First-principles data

Sr₂Ag₅Ga₄ [Fmmm, no. 69] was studied in DFT-r2SCAN, where its interband ε2 at 3 eV equals 7.9 and its interband ε2 at 5 eV equals 4.1.
BaPdCu [P-6m2] was studied in DFT-r2SCAN, where its ratio of absorption cross-section to particle volume for a small sphere suspended in water at wavelengths of 400 to 700 nm equals 18 μm²/μm³ and its ratio of absorption cross-section to particle volume for a small sphere suspended in water at wavelengths of 700 to 1350 nm equals 7.9 μm²/μm³.
Within r2SCAN shifted to the HSE06 gap, MgIn₂SnO₆ [R3, no. 146] is found to have a refractive index for 589 nm light polarised normal to the c axis of 1.99 and a refractive index along the c axis at 589 nm of 1.95.
Within DFT-r2SCAN, BaMgO₂ [Cmcm, no. 63] is found to have a mean Bader basin volume V_Bader of Ba of 23.1 Å^3, a mean Bader basin volume V_Bader of Mg of 5.1 Å^3 and a mean Bader basin volume V_Bader of O of 17.3 Å^3.
Within DFT-r2SCAN, MnCo₂ [I4/mmm, no. 139] is found to have a plasma frequency of 5.35 eV, a √⟨v_F²⟩ of 6.20 ×10⁵ m/s, a ρ0 × λ of 12.9 ×10⁻¹⁶ Ω m², a lowest free-carrier plasma energy of 5.16 eV, a highest plasma frequency ωp in any direction of 5.72 eV and a ρλ along the most favorable axis of 12.4 ×10⁻¹⁶ Ω m².
CaMnO3 [Pnma] was studied in r2SCAN+U, where its largest magnetic moment from the spin density integrated over an atomic sphere equals 2.53 μB, its average spin splitting in the highest 1 eV of occupied states equals 0.021 eV, its mean spin-splitting energy over the first 1 eV of the unoccupied bands equals 0.011 eV and its energy of the lowest competing magnetic order relative to the lowest altermagnetic order equals 0.4 meV per magnetic atom. Experiment gives it an ordered moment of 2.7 μB (perovskite, for Mn, 97% of Mn as Mn4+).
Within r2SCAN+rVV10, W₂MoTe₆ [P3m1, no. 156] is found to have a me* in the ab plane of 0.58 m₀ and an effective electron mass in the c direction of 1.5 m₀.
Lu₂PoS₂ [Immm, no. 71] was studied in r2SCAN+rVV10, where its occupation n_5d per Lu atom equals 1.9, its occupation n_4f per Lu atom equals 14, its occupied Lu 4f band centre relative to the VBM equals -4.85 eV, its occupation n_6p per Po atom equals 4.6, its occupied Po 6p band centre relative to the VBM equals -1.53 eV and its occupation n_3p per S atom equals 4.7.